First-principles data

Calculations on a Ca–P defect pair (Ca_Ga–P_N) in GaN (charge 0, spin 1/2, about C3v symmetry, nucleus: Ga with 4 N at 1.94 to 1.95 Å, 4.48 Å from the atom with the most spin, mean of 6 alike) with HSE06 hybrid DFT (remark: the isotropic part lacks core polarization) yield a principal value of A(⁶⁹Ga) closest to zero of -4.70 MHz, an intermediate-magnitude principal value of the ⁶⁹Ga hyperfine tensor of -7.94 MHz and a largest-magnitude principal value of the ⁶⁹Ga hyperfine tensor of -8.31 MHz.
Calculations on a Zn–Li defect pair (Zn_Ga–Liᵢ) in monoclinic Ga₂O₃ (charge +2, spin 1, on the Ga site with 4 O at a mean 1.84 Å, about Cs symmetry, nucleus: Ga with 4 O at 1.82 to 1.86 Å, 3.25 Å from the atom with the most spin, mean of 2 alike) with HSE06 hybrid DFT (remark: the isotropic part lacks core polarization) yield a principal value of A(⁶⁹Ga) closest to zero of -9.87 MHz, an intermediate-magnitude principal value of the ⁶⁹Ga hyperfine tensor of -10.5 MHz and a largest-magnitude principal value of the ⁶⁹Ga hyperfine tensor of -10.7 MHz.